Within transition-state theory on r²SCAN+rVV10, the reaction N-H* + Si2Cl6 → N-SiCl3* + SiHCl3 (first ligand exchange; SiCl3 = trichlorosilyl) on β-phase Si₃N₄(0001) with surface group densities of 6.0 nm⁻² (NH₂) and 6.0 nm⁻² (NH) (surface cell area 1.50 nm²) (remark: this method missed its lab check on barriers; a higher saddle may lie on the way; other bonds change too) is found to have a log10(k/s⁻¹) from the adsorbed state at 100 °C of -2.1, a log10(k/s⁻¹) from the adsorbed state at 200 °C of 1.2, a log10(k/s⁻¹) from the adsorbed state at 300 °C of 3.4 and a log10(k/s⁻¹) from the adsorbed state at 400 °C of 4.9.